Simulation summary

Ba2AlGeP (space group P21/m), on the lattice of Ba2AlSnP by r2SCAN -> Hill shear modulus 12.12 GPa, Young's modulus (Voigt–Reuss–Hill average) 30.71 GPa, Poisson's ratio from the Hill-averaged bulk and shear moduli 0.266, polycrystalline P-wave velocity 3.164 km s⁻¹, speed of sound (shear waves, polycrystal) 1.786 km s⁻¹
Ti4Mn3Fe (space group P4/mmm) by PET-OMat-S (machine-learned potential) -> Hill shear modulus 62.13 GPa, Young's modulus (Voigt–Reuss–Hill average) 165.1 GPa, C$_{11}$ 284.8 GPa, C$_{12}$ 100.8 GPa, C$_{13}$ 98.81 GPa, C$_{33}$ 282.6 GPa
Sm2Cu2In (space group Cmmm) by MACE-MPA-0 (machine-learned potential) -> Hill shear modulus 26.22 GPa, Young's modulus (Voigt–Reuss–Hill average) 68.55 GPa, Poisson's ratio from the Hill-averaged bulk and shear moduli 0.307, polycrystalline P-wave velocity 3.440 km s⁻¹, speed of sound (shear waves, polycrystal) 1.816 km s⁻¹, Debye temperature from elastic wave velocities 213.6 K
tetragonal Y$_{3}$NiAg$_{2}$ (space group P4/mmm) by MACE-MPA-0 (machine-learned potential) -> Hill shear modulus 26.97 GPa, Young's modulus (Voigt–Reuss–Hill average) 71.31 GPa, C$_{11}$ 105.7 GPa, C$_{12}$ 44.38 GPa, C$_{13}$ 50.56 GPa, C$_{33}$ 97.90 GPa
Ni6In2Sn4BiSb (space group P1) by PET-OMat-S (machine-learned potential) -> Hill shear modulus 41.30 GPa, Young's modulus (Voigt–Reuss–Hill average) 107.9 GPa, Poisson's ratio from the Hill-averaged bulk and shear moduli 0.306, polycrystalline P-wave velocity 4.082 km s⁻¹, speed of sound (shear waves, polycrystal) 2.158 km s⁻¹, Debye temperature from elastic wave velocities 271.3 K
rhombohedral Ta$_{2}$Zn$_{2}$C (space group R-3m), using the Ta$_{2}$Au$_{2}$C cell parameters by SevenNet-l3i5 (machine-learned potential) -> Hill shear modulus 28.37 GPa, Young's modulus (Voigt–Reuss–Hill average) 76.59 GPa, C$_{11}$ 136.6 GPa, C$_{12}$ 57.39 GPa, C$_{13}$ 52.61 GPa, C$_{33}$ 170.1 GPa
Na2Cd2PSb (space group R3m) by PBEsol -> Hill shear modulus 20.16 GPa, Young's modulus (Voigt–Reuss–Hill average) 52.10 GPa, C$_{11}$ 64.89 GPa, C$_{12}$ 32.20 GPa, C$_{13}$ 26.63 GPa, C$_{33}$ 75.17 GPa
Ta5Se4 (space group I4/m) by PET-OMAD-S (machine-learned potential) -> Hill shear modulus 72.81 GPa, Young's modulus (Voigt–Reuss–Hill average) 186.6 GPa, C$_{11}$ 217.4 GPa, C$_{12}$ 96.78 GPa, C$_{13}$ 103.3 GPa, C$_{33}$ 240.8 GPa
orthorhombic Co$_{5}$Al$_{7}$ (space group Amm2) by MACE-MPA-0 (machine-learned potential) -> Hill shear modulus 50.75 GPa, Young's modulus (Voigt–Reuss–Hill average) 135.3 GPa, Poisson's ratio from the Hill-averaged bulk and shear moduli 0.333, polycrystalline P-wave velocity 6.223 km s⁻¹, speed of sound (shear waves, polycrystal) 3.115 km s⁻¹, Debye temperature from elastic wave velocities 444.8 K
Cd8SeTe7 (space group Pmm2) by Stillinger-Weber (force field) -> Hill shear modulus 20.91 GPa, Young's modulus (Voigt–Reuss–Hill average) 54.13 GPa, Poisson's ratio from the Hill-averaged bulk and shear moduli 0.294, polycrystalline P-wave velocity 3.499 km s⁻¹, speed of sound (shear waves, polycrystal) 1.889 km s⁻¹, Debye temperature from elastic wave velocities 195.4 K
tetragonal cesium tetrafluoromanganate(II) (Cs$_{2}$MnF$_{4}$) (space group I4/mmm) by r2SCAN -> Hill shear modulus 15.78 GPa, Young's modulus (Voigt–Reuss–Hill average) 41.78 GPa, C$_{11}$ 71.31 GPa, C$_{12}$ 28.62 GPa, C$_{13}$ 23.91 GPa, C$_{33}$ 62.24 GPa
MgMn4S3Se2 (space group R3m) by r2SCAN (remark: not the ground state) -> Hill shear modulus 16.68 GPa, Young's modulus (Voigt–Reuss–Hill average) 45.78 GPa, C$_{11}$ 87.06 GPa, C$_{12}$ 48.21 GPa, C$_{13}$ 43.57 GPa, C$_{33}$ 93.88 GPa
wurtzite mercuric sulfide (space group P6$_{3}$mc) by vdW-DF-cx -> Hill shear modulus 9.19 GPa, Young's modulus (Voigt–Reuss–Hill average) 26.23 GPa, energy difference ΔE with respect to the P3221 phase 53.06 meV/atom, speed of sound (shear waves, polycrystal) 1.115 km s⁻¹, Debye temperature from elastic wave velocities 127.1 K; vs measured: HgS (cinnabar, P3121): transverse speed of sound 1.27 km/s; HgS (phase not stated): Debye temperature 152 K (calorimetric, extrapolated to 0 K)
Li2TlAsI6 (space group R-3) by MACE-MPA-0 (machine-learned potential) -> Hill shear modulus 5.89 GPa, Young's modulus (Voigt–Reuss–Hill average) 14.88 GPa, C$_{11}$ 25.15 GPa, C$_{12}$ 7.78 GPa, C$_{13}$ 5.25 GPa, C$_{33}$ 13.05 GPa
C10H8BI2N2 (space group P-1) by BEEF-vdW -> Hill shear modulus 2.75 GPa, Young's modulus (Voigt–Reuss–Hill average) 7.35 GPa, Poisson's ratio from the Hill-averaged bulk and shear moduli 0.334
monoclinic silicon dioxide (SiO$_{2}$) (space group P2$_{1}$) by PBEsol -> Hill shear modulus 25.72 GPa, Young's modulus (Voigt–Reuss–Hill average) 51.80 GPa, Poisson's ratio from the Hill-averaged bulk and shear moduli 0.007, polycrystalline P-wave velocity 4.901 km s⁻¹, speed of sound (shear waves, polycrystal) 3.453 km s⁻¹; vs measured: SiO2 (amorphous): Poisson's ratio 0.17 (glass), longitudinal speed of sound 5.96 km/s (typical value for silica optical fibre); SiO2 (amorphous, fused quartz): Young's modulus 70 GPa; SiO2 (amorphous, fused silica): transverse speed of sound 3763 m/s, or 3.763 km/s; SiO2 (amorphous, vitreous): shear modulus 31 GPa (298 K)
Mg2BeCd2HgSe6 (space group Pm) by PET-OMat-S (machine-learned potential) -> Hill shear modulus 16.98 GPa, Young's modulus (Voigt–Reuss–Hill average) 45.46 GPa, Poisson's ratio from the Hill-averaged bulk and shear moduli 0.339, polycrystalline P-wave velocity 3.743 km s⁻¹, speed of sound (shear waves, polycrystal) 1.848 km s⁻¹, Debye temperature from elastic wave velocities 206.8 K
monoclinic CoTeCl (space group P2$_{1}$/m) by r2SCAN+rVV10 -> Hill shear modulus 20.04 GPa, Young's modulus (Voigt–Reuss–Hill average) 50.52 GPa, Poisson's ratio from the Hill-averaged bulk and shear moduli 0.260
hexagonal zirconium(IV) sulfide (ZrS$_{2}$) (space group P6$_{3}$mc), using the ZrSe$_{2}$ cell parameters by rVV10 -> Hill shear modulus 13.77 GPa, Young's modulus (Voigt–Reuss–Hill average) 31.64 GPa, C$_{11}$ 99.30 GPa, C$_{12}$ 13.87 GPa, C$_{13}$ -1.18 GPa
orthorhombic ZrTi$_{5}$AlP$_{2}$ (space group Amm2) by PET-OMAD-S (machine-learned potential) -> Hill shear modulus 51.84 GPa, Young's modulus (Voigt–Reuss–Hill average) 137.1 GPa, Poisson's ratio from the Hill-averaged bulk and shear moduli 0.322, polycrystalline P-wave velocity 6.378 km s⁻¹, speed of sound (shear waves, polycrystal) 3.266 km s⁻¹, Debye temperature from elastic wave velocities 432.9 K
tetragonal lithium gallium sulfide (LiGaS$_{2}$) (space group I-42d) by PET-OMat-S+D3(BJ) (machine-learned potential) -> Hill shear modulus 23.59 GPa, Young's modulus (Voigt–Reuss–Hill average) 61.07 GPa, C$_{11}$ 70.29 GPa, C$_{12}$ 33.69 GPa, C$_{13}$ 42.51 GPa, C$_{33}$ 67.97 GPa
monoclinic Ba$_{4}$RhP (space group C2/m) by MACE-MPA-0 (machine-learned potential) -> Hill shear modulus 4.85 GPa, Young's modulus (Voigt–Reuss–Hill average) 12.21 GPa, Poisson's ratio from the Hill-averaged bulk and shear moduli 0.259, polycrystalline P-wave velocity 1.944 km s⁻¹, speed of sound (shear waves, polycrystal) 1.109 km s⁻¹, Debye temperature from elastic wave velocities 101.0 K
monoclinic Ag$_{2}$Cu$_{3}$CoSn$_{2}$ (space group Pm) by PET-OMat-S (machine-learned potential) -> Hill shear modulus 27.49 GPa, Young's modulus (Voigt–Reuss–Hill average) 75.37 GPa, Poisson's ratio from the Hill-averaged bulk and shear moduli 0.371, polycrystalline P-wave velocity 3.808 km s⁻¹, speed of sound (shear waves, polycrystal) 1.726 km s⁻¹, Debye temperature from elastic wave velocities 230.8 K
tetragonal ordered Zr$_{0.5}$Ti$_{0.5}$GeSe (space group P4mm), using the ZrTiSi$_{2}$Se$_{2}$ cell parameters by PBEsol -> Hill shear modulus 89.05 GPa, Young's modulus (Voigt–Reuss–Hill average) 220.9 GPa, C$_{11}$ 256.2 GPa, C$_{12}$ 108.4 GPa, C$_{13}$ 91.12 GPa, C$_{33}$ 196.1 GPa